First-principles data

We ran PBEsol+U+D3(BJ)-ATM on tetragonal Sr2TiSnO6 (I4/m) (remark: doubtful) and found that its birefringence (extraordinary less ordinary index) is 0.021.
We ran BLYP on B4 MgSe (under biaxial strain of -1.5% in the (10-10) plane) and found that its energy relative to the unstrained cell is 2.633 meV/atom and its mean in-plane stress, positive in tension is -1.055 GPa.
We ran PET-OMat-S (machine-learned potential) on tetragonal LaPd5Al2 (I4/mmm) and found that its volume is 16.9 Å³ per atom.
When K2SrOsO6 (Fm-3m) is calculated with DD-RSH-CAM, the calculated smallest direct gap is 2.846 eV.
When rhombohedral GaAlAsSb (R3m) (under biaxial strain of -2% in the (0001) plane) is calculated with LAK, the volume is 26.5 Å³ per atom.
When cubic HfPtSi (F-43m) (uniaxially strained by +1% along [001]) is calculated with r2SCAN, the energy relative to the unstrained cell is 0.857 meV/atom and the uniaxial stress, positive in tension is 1.486 GPa.
We ran r²SCAN+D3(BJ) on rhombohedral MoS2 (remark: doubtful: two programs disagree under rev-vdW-DF2) and found that its lattice thermal conductivity along the c axis at 300 K is 3.743 W/(m K). Experiment gives MoS2 (phase not stated) a thermal conductivity of 4.75 W/(m K) (along c, 298 K, bulk, approximate value).
We ran MACE-MPA-0 (machine-learned potential) on hexagonal Sr3ZnMg3Si2 (P-62m) and found that its elastic constant C44 is 32.65 GPa, its Poisson's ratio (Hill average) is 0.230, its longitudinal speed of sound in a polycrystal is 4.846 km/s, its transverse speed of sound in a polycrystal is 2.870 km/s and its elastic Debye temperature is 319.5 K.